According to PET-OMAD-S (machine-learned potential), CdZnSSe (P3m1, no. 156) (+2.4% [0001] uniaxial strain) (remark: without LO-TO splitting) has a highest Γ-point phonon frequency of 265 cm⁻¹.
At the GGA-PBEsol level, Zn₄SSe₂Te (P3m1, no. 156) shows a wavenumber of the lowest-lying optical phonon at the Brillouin zone centre (negative if imaginary) of 36.07 cm⁻¹.